DFT results

Formula  Method  Remark  Work of separation [J/m²]
Σ3 asymmetric tilt GB in fcc Cu, (11 11 -1) plane of one grain facing (115) of the other, tilt axis [1-10]  r2SCAN meta-GGA  not checked against measurements; may depend on the cell's size  3.26
the Σ5 (430)/(100)[001] asymmetric tilt grain boundary in diamond-cubic Ge  r2SCAN meta-GGA  not checked against measurements  2.02
the Σ21 (111) twist grain boundary in fcc Ag  r2SCAN meta-GGA  not checked against measurements  1.64
(532)[-111] symmetric tilt boundary (Σ19) in a bcc iron bicrystal  DFT (PBEsol)  not checked against measurements; may depend on the cell's size  4.80
Σ27 (115)[1-10] symmetric tilt grain boundary in rock-salt HfN  DFT (PBEsol)  not checked against measurements  2.28
Σ3 [1-10] (110)/(114) asymmetrical tilt grain boundary in diamond-structure carbon  r2SCAN meta-GGA  not checked against measurements; may depend on the cell's size  8.26
(21-32) twin in AlB2-type TiB2  RPBE  not checked against measurements  3.46
the Σ3 (331)/(5 5 11)[1-10] asymmetric tilt grain boundary in fcc Ir  RPBE  not checked against measurements  4.26